Crystal & System & Method & Remark & Thermochemical threshold energy at 0 K [eV] \\
\hline
gas-phase ion-pair dissociation e⁻ + HO2 → O2⁺ + H⁻ + e⁻ & parent molecule: hydroperoxyl radical & ωB97M-V//ωB97X-D3(BJ) & not checked against measurements & 13.52 \\
gas-phase dissociative electron attachment e⁻ + TaCl2(NMe2) → TaCl2 + NMe2⁻ & - & B2GP-PLYP-D3(BJ)//ωB97X-D3(BJ) & not checked against measurements; a ground state's spin is unsure & 3.71 \\
the gas-phase dissociative electron attachment e⁻ + Al(OMe) → Al + OCH3⁻ & - & B2GP-PLYP-D3(BJ)//ωB97X-D3(BJ) & not checked against measurements & 3.55 \\
gas-phase dissociative ionization e⁻ + TaCl4(dmae) → TaCl4⁺ + dmae + 2 e⁻ & dmae: 2-dimethylaminoethoxo & r2SCAN-D4//ωB97X-D3(BJ) & not checked against measurements & 11.66 \\